First-principles data

Formula, Symmetry, System, Functional, Remark, Result
VMo, "Pmmn, #59", "(100) surface plane, 9.2 Å film", r2SCAN+SOC, -, WF 4.1 eV
MnPdTe4, -, "film, in (010) orientation,, about 8 Å thick ({11-20} on the underlying hexagonal axes), with Cd for the outermost Mn", DFT-HSE06, -, N(E) within ~0.2 eV of EF 0.377 states/eV per atom; highest spin magnetic moment among all atomic sites 3.709 Bohr magnetons
DyPtSb, F-43m, -, PBEsol+SOC, -, N(E) within ~0.4 eV of EF 1.741 states/eV per atom; highest spin magnetic moment among all atomic sites 4.645 Bohr magnetons; max. abs. orbital moment on a single atom 2.957 Bohr magnetons
Mg4As3, I-43d, "neutral Mg interstitial, 56-atom cell", r2SCAN+rVV10, -, N(E) within ~0.4 eV of EF 0.281 states/eV per atom
Cu2HfP2, P-3m1, "(11-20) surface, 9.4 Å film", DFT-HSE06, -, N(E) within ~0.2 eV of EF 0.097 states/eV per atom
Cs2IrCl4Br2, "I4/mmm, #139", "(101) surface plane, 11.9 Å film", DFT-r2SCAN, -, average nearest-neighbor distance 2.655 angstrom; height difference between the highest and lowest nuclei in the film 9.091 angstrom; shortest interatomic distance 2.336 angstrom
GaAl2P3, "P31m, #157", "(10-10) surface plane, 5.8 Å film", DFT-PBEsol, -, E_vac − E_VBM 5.7 eV
Sc2In3GaN6, "C2/m, #12", "(100) surface plane, 9.6 Å film", HISS+SOC, -, E_vac − E_VBM 4.7 eV
ReAl12, "Im-3, #204", -, r2SCAN-L, -, N(E) within ~0.4 eV of EF 0.246 states/eV per atom
Ag3Al, "C2/c, #15", "(001) surface plane, 11.7 Å film", EAM (force field), -, surface energy σ 0.9 J m-2
CdZn4Se2Te3, "Cm, #8", "Sb substituting for Te (Sb_{Te}) (site 1 of 3), 16.7% Sb", DFT-PBEsol, -, computed largest energy gap near the Fermi level 0.449 eV; computed occupied-unoccupied gap 0.000 eV
Mg5MnS6, "C2/m, #12", "neutral F at an interstitial site (F_{i}), 36-atom cell, from the pure elements", SCAN+rVV10, doubtful: it includes the strain energy of another functional's geometry, defect formation energy -1.4 eV